DFT results

| Crystal | Case | Method | Remark | Reaction energy (from the separated reactants to the adsorbed products) [eV] |
|---|---|---|---|---|
| hydroxylated monoclinic HfO2(-111), with 2.3 terminal OH and 2.3 bridging OH per nm² | reaction MoO2Cl2 → MoO2Cl* + Cl* at a full inhibitor layer of (dimethylamino)trimethylsilane (bound by SiMe3(NMe2) + H* → SiC3H9* + C2H7N; 3.1 per nm²), 1.31 nm² cell | HSE06-D3(BJ)//r2SCAN+rVV10 | not checked against measurements; in the adsorbed product the ligand only bridges to the surface | -0.68 |